monoclinic Al6SbAsTe4 (space group C2/m) was studied in DFT (LDA) (remark: doubtful: it includes the strain energy of another functional's geometry), where its alloy formation enthalpy from the Immm parent compounds Al3SbTe2 and Al3AsTe2 equals 2.199 meV/atom.